Computed values

r2SCAN+rVV10 predicts that the reaction Si3H8(g) + H* → Si2H5* + SiH4(g) (exchange with a surface group; the molecule's Si atom gives one of its own H atoms to the leaving group, and takes the surface's) at a surface Si atom that is rebonded to a step on H-covered Si(001)-2×1 with rebonded SB steps (4.73 nm² cell) has a d(Si–Si) at the TS (bond formed) of 3.41 Å, a distance between Si and H at the transition state, the shorter of two bonds the reaction forms of 1.61 Å, a TS bond distance Si-H, longer of the two bonds formed in the reaction of 2.21 Å, a transition-state interatomic distance of the Si–Si bond broken in the reaction of 2.78 Å, a R(Si-H) in the transition-state geometry, shorter of the two bonds broken of 1.52 Å and a transition-state interatomic distance of the Si–H bond broken in the reaction, larger of two values of 1.68 Å.
transition-state theory on r2SCAN+rVV10 predicts that the reaction Mo(cht)(CO)3 → Mo(cht)(CO)2* + CO (Mo(cht)(CO)3 = tricarbonyl(cycloheptatriene)molybdenum) on amorphous SiO2 with 4.1 OH/nm² (in-plane cell area 1.45 nm², pressure of the gas 10 Pa) (remark: this method missed its lab check on sticking probabilities; one patch of a glass that a learned potential made; the slab has a lower form) has a lg(r_net / s⁻¹) per site, competing pathways excluded, T = 150 °C of -10.0, a lg(r_net / s⁻¹) per site, competing pathways excluded, T = 250 °C of -8.3, a lg(r_net / s⁻¹) per site, competing pathways excluded, T = 350 °C of -7.2 and a lg(r_net / s⁻¹) per site, competing pathways excluded, T = 450 °C of -6.3.
RPBE//rev-vdW-DF2 gives the dissociation of adsorbed SiBr3CH3 into adsorbed SiBr3 and CH3 on the Si-terminated (112) surface of tetragonal MoSi2 an ETS − E(gas-phase reactant) of 1.89 eV.
DFT-HSE06 gives LuNiC2 (Amm2) (remark: not checked against measurements; the lattice has imaginary phonons at 295 K in one or more functionals) a (ρ₀λ)_a, constant mean free path of 9.74 ×10⁻¹⁶ Ω m², a ρλ along the b axis at constant λ of 37.2 ×10⁻¹⁶ Ω m², a ρλ along the c axis at constant λ of 112 ×10⁻¹⁶ Ω m² and a directionally averaged resistivity–mean free path product, constant-λ approximation of 21.7 ×10⁻¹⁶ Ω m².
DFT-r2SCAN predicts that interstitial H near the interface of Al2O3 on As-terminated In0.5Ga0.5As(001) (1.3 Å into In0.5Ga0.5As, measured from its bottom As-terminated (001) boundary with Al2O3 (interface 2), bonds to As: 1 at q = +1, 1 at q = -1) (remark: one site in one model; one charge is only metastable; not converged with the cell's size; the same calculation in HSE06 missed its lab check) has a defect transition level (+1/-1) above EV of In0.5Ga0.5As of 0.50 eV.
ωB97X-D3(BJ) gives the reactant complex of the gas-phase protolysis WOCl4 + (CH3)3CNH2 → WO((CH3)3CNH)Cl3 + HCl (in the singlet electronic state) a W–Cl separation for the bond that undergoes scission in the reaction of 2.32 Å, a W-Cl Mayer bond order (bond broken by the reaction) of 1.03, a H–N separation for the bond that undergoes scission in the reaction of 1.02 Å, a H-N Mayer bond order (bond broken by the reaction) of 0.96, a W–N distance (bond formed in the reaction) of 2.44 Å and a W-N Mayer bond order (bond formed by the reaction) of 0.30.
rev-vdW-DF2 gives the reaction SiHN(C(CH3)(NCH3))(CH3)* → SiN(C(CH3)(NCH3))(CH3)* + H* on Ru/Si-terminated CsCl-type RuSi(110) a Si-H separation at the saddle point for the dissociating bond of 2.09 Å, a magnitude of the imaginary vibrational wavenumber at the saddle point, slab kept rigid of 758 cm⁻¹, a net adsorbate charge at the transition state from Bader analysis of -1.35 e and a zero-point vibrational energy correction to the forward reaction barrier of -0.11 eV.
ωB97M-V//ωB97X-D3(BJ) gives gaseous Co(CO)(NCMe) (name: (acetonitrile)(carbonyl)cobalt) (remark: not checked against measurements) an adiabatic ionization energy (AIE) of 5.48 eV.
DFT-r2SCAN predicts that Pca2₁ HfO2 (+2% biaxially strained (101) film, homogeneous polarization reversal along the T-phase path) (remark: not checked against measurements) has an energy barrier for polarization reversal of 61.3 meV per formula unit and a half the switched polarization along c of 46.5 μC cm⁻².
rev-vdW-DF2//r2SCAN+rVV10 predicts that the reaction Ga(py)* + pyridine(g) → Ga(py)2* (py = pyridine) at a top Ga atom (originally bonded to 3 F and 2 O) on fluorinated β-Ga2O3(010) with 11.6 F/nm² (surface unit cell of 1.37 nm²) (remark: not checked against measurements; a state may be metastable; crowded by its periodic images; the surface is metastable, as it has a lower form) has a ligand-uptake reaction energy of -0.16 eV.
rev-vdW-DF2 gives Si(OEt)4 adsorbed on bare Co(0001) (intact molecule, surface coverage 0.68 nm^-2) a shortest O(adsorbate)-Co(surface) bond length of 2.27 Å.
PBE0-D3(BJ) predicts that the gas-phase reaction Rh(acac)(chd) + NH3 → Rh(NH2)(chd) + Hacac (acac: acetylacetonato, chd: 1,3-cyclohexadiene) (remark: not checked against measurements) has a reaction enthalpy change, ΔH_rxn (298 K) of 126.1 kJ mol⁻¹ and an entropy change of the reaction at 298 K and 1 bar of 53 J/(mol K).